Calculated properties

* single interstitial Ir atom in a-MgAl2O4, charge state -1, averaged over the lowest-energy site in each cell: r²SCAN (remark: this method missed its lab check; a learned potential made the glass) shortest Ir–X distance (X = any atom) 2.08 Å
* an extra Ir atom in hydrogenated amorphous silicon carbonitride (SiCN:H) with 21% H, charge +2, mean over cells' lowest sites: r²SCAN (remark: this method missed its lab check; the glass is a bond-switching model; the guest binds to a flaw of the glass in some cells; an electronic state is unsure) shortest Ir–X distance (X = any atom) 1.80 Å
* an extra Ir atom in amorphous HfAl2O5, charge 0, mean over cells' lowest sites: r²SCAN (remark: this method missed its lab check; a learned potential made the glass) shortest Ir–X distance (X = any atom) 1.98 Å
* Si (Fd-3m, #227), Ir_Si at the extrinsic Frank partial, Burgers vector 1/3⟨111⟩, line along ⟨110⟩, fault plane (111), core structure: 5/7 ring, with every atom fourfold, one defect per 15.4 Å of line: r²SCAN shortest interatomic distance from Ir in the bulk crystal (charge state +1) 2.32 Å, Löwdin charge of Ir in the bulk, charge state +1 0.17 e
* single interstitial Ir atom in a-TiSi2O6, charge state -1, averaged over the lowest-energy site in each cell: r²SCAN (remark: this method missed its lab check; a learned potential made the glass) shortest Ir–X distance (X = any atom) 1.93 Å